- wurtzite cadmium telluride, germanium atom occupying a tellurium lattice site ($\mathrm{Ge_{Te}}$), 12.5% Ge: r2SCAN unit cell dimension a 4.563 Å, length of lattice vector c 7.624 Å, average of the 4 shortest interatomic distances from the doping site 2.651 Å, change in average atomic volume -2.639 %
- InSiTe$_{3}$ [No. 162], aluminum atom occupying an indium lattice site ($\mathrm{Al_{In}}$), 1 in 6: r²SCAN+D3(BJ) unit cell dimension a 7.046 Å, length of lattice vector c 7.217 Å, average of the 6 shortest interatomic distances from the doping site 2.864 Å, change in average atomic volume -1.070 %
- AlB2-type yttrium diboride, rhenium atom occupying an yttrium lattice site ($\mathrm{Re_{Y}}$), 1 in 18: PBEsol unit cell dimension a 3.249 Å, length of lattice vector c 3.784 Å, average of the 12 shortest interatomic distances from the doping site 2.591 Å, change in average atomic volume -2.518 %
- SnHfSe$_{3}$ [No. 2]: rVV10 unit cell dimension a 3.899 Å, b-axis length 7.504 Å, length of lattice vector c 9.512 Å
- orthorhombic Fe4Mn8Y [Immm], manganese-site vanadium (14-fold site), 1 of 16 replaced: PBEsol (remark: doubtful) unit cell dimension a 4.604 Å, b-axis length 8.139 Å, length of lattice vector c 8.129 Å, ⟨d$_{NN}$⟩ at the dopant site 2.226 Å, change in average atomic volume 0.156 %
- Ca2CdSbBi [Cmc21]: PBEsol unit cell dimension a 4.668 Å, b-axis length 17.47 Å, length of lattice vector c 7.163 Å, density ρ 5.952 g/cc, average nearest-neighbor distance ⟨d$_{NN}$⟩ 3.008 Å, closest atom–atom distance 2.888 Å
- ScHfBi [P4/nmm]: r2SCAN unit cell dimension a 4.309 Å, length of lattice vector c 7.807 Å, density ρ 9.908 g/cc, average nearest-neighbor distance ⟨d$_{NN}$⟩ 3.031 Å, average bond length from Bi to its 9 closest atoms 3.083 Å
- Ga$_{24}$Al$_{8}$AsN$_{27}$P$_{4}$ [No. 156]: r2SCAN unit cell dimension a 6.529 Å, length of lattice vector c 21.52 Å
- Pd$_{5}$Ag$_{2}$ [No. 15], lead atom occupying a silver lattice site ($\mathrm{Pb_{Ag}}$), 25% Pb: r2SCAN unit cell dimension a 12.65 Å, b-axis length 4.824 Å, length of lattice vector c 7.344 Å, average of the 12 shortest interatomic distances from the doping site 2.854 Å, change in average atomic volume 2.440 %
- Sr$_{4}$ZnIn$_{3}$ [No. 123]: r2SCAN unit cell dimension a 3.989 Å, length of lattice vector c 16.35 Å, density ρ 4.853 g/cc, average nearest-neighbor distance ⟨d$_{NN}$⟩ 3.464 Å, closest atom–atom distance 3.407 Å
- YHf2Zr3N6 [C2/m]: r2SCAN unit cell dimension a 14.21 Å, b-axis length 3.254 Å, length of lattice vector c 6.535 Å, density ρ 9.077 g/cc, average nearest-neighbor distance ⟨d$_{NN}$⟩ 2.265 Å, lattice angle β of the conventional cell 103.3 °
- AlB3P4 [R3m], N substituting for P (site 3 of 4), 1 in 16: r2SCAN unit cell dimension a 3.319 Å, length of lattice vector c 33.12 Å, ⟨d$_{NN}$⟩ at the dopant site 1.649 Å, change in average atomic volume -3.867 %
- SrPb3 [Pm-3m]: r2SCAN unit cell dimension a 5.007 Å, density ρ 9.381 g/cc, average nearest-neighbor distance ⟨d$_{NN}$⟩ 3.541 Å, average bond length from Sr to its 12 closest atoms 3.541 Å
- InPd$_{4}$Sb$_{3}$ [No. 44]: r2SCAN unit cell dimension a 4.079 Å, b-axis length 11.36 Å, length of lattice vector c 7.030 Å, density ρ 9.232 g/cc, average nearest-neighbor distance ⟨d$_{NN}$⟩ 2.714 Å, average bond length from Sb to its 6 closest atoms 2.734 Å
- Mg$_{3}$HfAu$_{4}$ [No. 123], silver atom occupying a magnesium lattice site ($\mathrm{Ag_{Mg}}$) (site 1 of 2), 1 in 12: r2SCAN unit cell dimension a 3.233 Å, length of lattice vector c 13.75 Å, average of the 8 shortest interatomic distances from the doping site 2.867 Å, change in average atomic volume -0.106 %
- Sb$_{2}$SeTe$_{2}$ [No. 10]: HSE06+D3 unit cell dimension a 7.219 Å, b-axis length 4.175 Å, length of lattice vector c 10.38 Å, density ρ 6.281 g/cc, average nearest-neighbor distance ⟨d$_{NN}$⟩ 2.885 Å, lattice angle β of the conventional cell 102.4 °
- MnTa$_{2}$F$_{12}$ [No. 2]: r²SCAN+rVV10 unit cell dimension a 4.989 Å, b-axis length 5.456 Å, length of lattice vector c 8.722 Å, density ρ 5.277 g/cc, average nearest-neighbor distance ⟨d$_{NN}$⟩ 1.917 Å, mean interlayer spacing ⟨d⟩ 8.326 Å
- Zn2Al3 [P-3m1]: r2SCAN unit cell dimension a 2.793 Å, length of lattice vector c 11.44 Å, density ρ 4.550 g/cc, average nearest-neighbor distance ⟨d$_{NN}$⟩ 2.784 Å, closest atom–atom distance 2.778 Å
- AgCo$_{2}$GaF$_{8}$ [No. 65], cadmium atom occupying a silver lattice site ($\mathrm{Cd_{Ag}}$), 1 in 4: r2SCAN (remark: not the ground state) unit cell dimension a 6.693 Å, b-axis length 6.810 Å, length of lattice vector c 6.577 Å, average of the 6 shortest interatomic distances from the doping site 2.223 Å, change in average atomic volume -0.071 %
- 4Ha-tantalum diselenide: r²SCAN+D3(BJ) unit cell dimension a 3.449 Å, length of lattice vector c 25.70 Å [experiment: a = 3.436 Å (4Ha)]
- B1 indium nitride, selenium atom occupying an indium lattice site ($\mathrm{Se_{In}}$), 1 in 16: r2SCAN unit cell dimension a 4.692 Å, average of the 6 shortest interatomic distances from the doping site 2.319 Å, change in average atomic volume 2.386 %
- Zn$_{3}$Ta$_{2}$O$_{8}$ [No. 15], calcium atom occupying a zinc lattice site ($\mathrm{Ca_{Zn}}$) (site 2 of 2), 1 in 6: HSE06 unit cell dimension a 8.931 Å, b-axis length 8.620 Å, length of lattice vector c 9.468 Å, average of the 4 shortest interatomic distances from the doping site 2.239 Å, change in average atomic volume 1.780 %
- InGaPSb [No. 115], arsenic atom occupying an antimony lattice site ($\mathrm{As_{Sb}}$) (next to 4 Ga), 1 in 8: r2SCAN unit cell dimension a 4.220 Å, length of lattice vector c 12.04 Å, average of the 4 shortest interatomic distances from the doping site 2.489 Å, change in average atomic volume -1.526 %
- Mg$_{3}$La$_{4}$Sc [No. 123]: r2SCAN unit cell dimension a 3.950 Å, length of lattice vector c 16.12 Å, density ρ 4.446 g/cc, average nearest-neighbor distance ⟨d$_{NN}$⟩ 3.433 Å, closest atom–atom distance 3.418 Å